DFT results

| compound | space group | case | method | remark | result |
|---|---|---|---|---|---|
| ordered AlAs0.5Sb0.5 | P3m1 | - | r2SCAN+D3(BJ)+SOC | - | conduction-band effective mass 0.22 m_e |
| IrLu6O12 | R-3 | - | MACE-MPA-0+D3(BJ) (machine-learned potential) | - | G_VRH 66.86 GPa; polycrystalline Young's modulus (Hill) 175.8 GPa; stiffness matrix element C11 236.8 GPa; stiffness matrix element C12 126.6 GPa; stiffness matrix element C13 105.5 GPa; stiffness matrix element C33 275.1 GPa |
| AlGeLa | P-6m2 | neutral C interstitial (C_i), 24-atom cell | PBEsol | - | density of states within about 0.4 eV of the Fermi energy 0.343 states/eV per atom |
| ordered ReS0.5Se1.5 | P-1 | Br at the Se position (Br_Se) (site 2 of 3), 1 in 18 | r2SCAN+D3(BJ)-ATM | - | energy of substitution 0.87 eV |
| La3Sb4Y | Cmmm | neutral Sb-site vacancy (V_Sb) (next to 5 La and 1 Y), 32-atom cell, from the pure elements | PBEsol | - | defect formation enthalpy ΔH_f 3.02 eV |
| C2N3V2W3 | P3m1 | S at the N position (S_N) (next to 6 W), 1 in 12 | BEEF-vdW | - | density of states within about 0.4 eV of the Fermi energy 0.302 states/eV per atom |
| CdS2Se2Zn3 | Amm2 | - | PET-OMat-S (machine-learned potential) | - | bulk modulus B 57 GPa |
| NbRu3Ti2 | P4/mmm | - | PBEsol | - | bulk modulus B 242 GPa |
| F6MgMn2 | R-3 | - | TM | - | maximum local spin moment 4.567 μ_B |
| Hf10Pd5Pt | P4/mmm | middle pair | PBEsol | - | density of states within about 0.4 eV of the Fermi energy 0.760 states/eV per atom; E_int of the pair (< 0 for attraction) 0.002 eV |
| Pb4SSe4Sn | C2/m | (110) face, 8.1 Å film | MS-PBEl | - | calculated E_g (direct) 1.169 eV |
| InTa3 | Pm-3n | Cd at the In position (Cd_In), 1 in 8 | optB88-vdW | - | density of states within about 0.4 eV of the Fermi energy 1.242 states/eV per atom |
| NbReS4 | P-1 | Ta at the Nb position (Ta_Nb), 1 in 6 | rev-vdW-DF2 | doubtful: the cells may differ in a second way, such as a distortion that only some of them made, so their differences needn't come from the stated change | density of states within about 0.4 eV of the Fermi energy 0.343 states/eV per atom |
| Al5Ca2Ga2 | P4/mmm | neutral Al-site vacancy (V_Al) (12-fold site), 36-atom cell, from the pure elements | SOGGA | - | defect formation enthalpy ΔH_f 0.65 eV |
| Li2MgIn | Fm-3m | Cu substituting for Li, 1 in 16 | HSE06 | - | density of states within about 0.4 eV of the Fermi energy 0.246 states/eV per atom |
| Al5Ru6W | Cmmm | (010) face, 6.3 Å film | WC | - | work function 4.56 eV |
| La2Cu4ZnSi3 | C222 | As substituting for Si (4-fold site), 1 in 9 | PBEsol | - | energy of substitution -0.29 eV |
| Cs2PoAt6 | Fm-3m | (111) surface, 20.7 Å film | PBEsol | doubtful: the cell isn't fully relaxed | E_surf 0.07 J m⁻² |
| InB4Sb5 | Imm2 | (100) surface, 7.5 Å film | PBEsol | - | valence band maximum below the vacuum level 4.96 eV |
| UOSe | P4/nmm | Cl substituting for Se, 25% Cl | PBEsol+SOC | - | total magnetic moment per cell 7.189 μ_B; maximum local spin moment 1.783 μ_B; largest absolute orbital contribution to an atom's magnetic moment 2.108 μ_B |
| Fe2Ge3Sc4Si | Cm | - | HISS | - | calculated electronic band gap 0.00 eV |
| Cd2HgSSe2 | Cmc2_1 | - | TASK | - | calculated electronic band gap 1.42 eV |
| CsNaSe | P4/nmm | neutral Na-site vacancy (V_Na), 24-atom cell, from the pure elements | SevenNet-l3i5+D3(BJ) (machine-learned potential) | - | defect formation enthalpy ΔH_f 2.15 eV |
| Pt3TeSSe4 | P3 | - | LDA | - | density of states within about 0.4 eV of the Fermi energy 0.276 states/eV per atom |